We ran r²SCAN on the (331) surface of Rh (space group Fm-3m) and found that its surface formation energy is 2.59 J/m2.

We ran r2SCAN+rVV10 on the (001) surface of TlIn2F7 (space group Immm) and found that its surface formation energy is 0.51 J/m2.

When the (001) surface of Ti2CuZnGe2 (space group Pmn21) is calculated with r²SCAN, the surface formation energy is 1.57 J/m2.

We ran r²SCAN on the (103) surface of Na3Ca2TaO6 (space group Fddd) and found that its surface formation energy is 0.80 J/m2.

We ran r²SCAN on the (211) surface of Al7GaLa7PbO24 (space group #1) and found that its surface formation energy is 1.47 J/m2.

We ran r²SCAN on the (01-18) surface of Ga2Ti4N3 (space group R-3m) and found that its surface formation energy is 1.40 J/m2.

When the (110) surface of TaTiBa2O6 (space group #225) is calculated with r²SCAN, the surface formation energy is 1.37 J/m2.

When the (31-2) surface of Al8Mo2W (space group #12) is calculated with r²SCAN, the surface formation energy is 1.89 J/m2.

We ran r²SCAN on the (110) surface of BiNi2Th2 (space group #127) (NSP calculation) and found that its surface formation energy is 1.03 J/m2.

When the (130) surface of GaNb3Si5 (space group #5) is calculated with r²SCAN, the surface formation energy is 2.13 J/m2.

We ran r2SCAN+rVV10 on the (001) surface of GeS2 (space group #137) and found that its surface formation energy is 0.13 J/m2.

When the (100) surface of ZnBeGe2As4 (space group #7) is calculated with r²SCAN, the surface formation energy is 0.71 J/m2.

We ran r²SCAN on the (0001) surface of PbNb3C2S2 (space group #166) and found that its surface formation energy is 0.34 J/m2.

We ran r²SCAN on the (100) surface of HfGd2SrO6 (space group #36) and found that its surface formation energy is 0.74 J/m2.

When the (001) surface of Nb6Ba4O13 (space group #139) is calculated with r²SCAN, the surface formation energy is 0.47 J/m2.

We ran r²SCAN on the (11-21) surface of Al2IrNb3 (space group #191) and found that its surface formation energy is 2.28 J/m2.

When the (111) surface of NbSbO5 (space group #9) is calculated with r2SCAN+rVV10 (remark: may be polar), the surface formation energy is 1.46 J/m2.

We ran r2SCAN+rVV10 on the (0001) surface of Mg3Si2Se6 (space group #163) (remark: may be polar) and found that its surface formation energy is 0.97 J/m2.

We ran r²SCAN on the (001) surface of TiDy10Si9O34 (space group #8) (remark: may be polar) and found that its surface formation energy is 1.55 J/m2.

When the (10-1) surface of Au5Zn (space group C2/m) is calculated with r²SCAN (remark: perhaps lowered by a distortion), the surface formation energy is 0.90 J/m2.

When the (110) surface of Al2Cd3Si3P8 (space group #7) is calculated with r2SCAN+rVV10, the surface formation energy is 0.85 J/m2.

We ran r²SCAN on the (001) surface of LaIr2Ge2 (space group I4/mmm) and found that its surface formation energy is 1.14 J/m2.

We ran r2SCAN+rVV10 on the (121) surface of Sn2SrSe5 (space group #55) (remark: perhaps lowered by a distortion) and found that its surface formation energy is 0.45 J/m2.

When the (111) surface of CoFe3 (space group #123) is calculated with r²SCAN, the surface formation energy is 2.65 J/m2.

We ran r2SCAN+rVV10 on the (10-14) surface of CuTaO3 (space group R-3c) and found that its surface formation energy is 1.23 J/m2.

When the (101) surface of CaCu2SnSe4 (space group I-4) is calculated with r²SCAN, the surface formation energy is 0.33 J/m2.

We ran r²SCAN on the (310) surface of TaMgSr2O5F (space group #8) and found that its surface formation energy is 1.17 J/m2.

When the (001) surface of Sr3Ge2 (space group #127) is calculated with r²SCAN, the surface formation energy is 0.60 J/m2.

When the (010) surface of KSc6Zr2N9 (space group Cmmm) is calculated with r²SCAN, the surface formation energy is 0.88 J/m2.

When the (102) surface of ZnAu2SiS4 (space group P-42c) is calculated with r2SCAN+rVV10 (remark: perhaps lowered by a distortion), the surface formation energy is 0.40 J/m2.

When the (10-10) surface of MgSc2Ga2O7 (space group P63mc) is calculated with r²SCAN (remark: may be polar), the surface formation energy is 1.72 J/m2.

We ran r2SCAN+rVV10 on the (111) surface of Cs2SnI6 (space group Fm-3m) and found that its surface formation energy is 0.14 J/m2.